- bare Co(0001), surface Co atom (bonded to 9 Co, and to Pt of the adsorbate; 0.1 Å below the adsorbate-free surface's top heavy atom) beside reacted Pt(MeCp)Me3 (split into C7H10Pt (on Co) and 2 × CH3 (on Co)), coverage 1.19 per nm²: PBEsol ΔSCF on r2SCAN+rVV10 geometries (remark: its lab check passed, but had no case like this; its calibration, in a metal, may not carry over; other products may be lower; about the mean of a spin-split line) cobalt 2p3/2 electron binding energy below the Fermi level after calibration against a single experimental peak 778.35 eV